DFT results

When EtCOOH adsorbed on bare NiAl(110) (intact molecule, surface coverage 1.08 nm^-2) is calculated with vdW-DF2, the shortest bond from adsorbate O to surface Al is 2.00 Å.